| crystal | space group | functional | remark | result |
|---|---|---|---|---|
| gamma′-GaSe | R-3m, no. 166 | r2SCAN + spin-orbit coupling | - | Seebeck coefficient along a at zero doping and T = 600 K -948 uV/K; Seebeck tensor component S_cc at 600 K without doping 298 uV/K |
| As2Se3 | P-3m1, no. 164 | r2SCAN + spin-orbit coupling | The undoped crystal's own electrons and holes change the coefficient by 10 μV/K or more up to 10¹⁸ per cm³ at 600 K and up to 10¹⁹ at 900 K, and the second set's often at heavier doping and lower temperature too. Those values, of which some even have their sign reversed, hang on the gap, and on giving electrons and holes the same relaxation time. r2SCAN usually makes a gap too narrow. HSE06 gives these bands a gap of 0.83 eV | intrinsic Seebeck coefficient at 300 K -470 uV/K |